First-principles data

the reaction CH2N* → HCN* + H* on Al-terminated D023-ZrAl3(110) by harmonic transition-state theory on RPBE//rev-vdW-DF2 -> decadic logarithm of the forward rate coefficient in s⁻¹ at 200 °C -0.4, decadic logarithm of the forward rate coefficient in s⁻¹ at 300 °C 1.9, decadic logarithm of the forward rate coefficient in s⁻¹ at 400 °C 3.6, lg(k_rev/s⁻¹) at 300 °C, site-normalised, unit coverages 6.6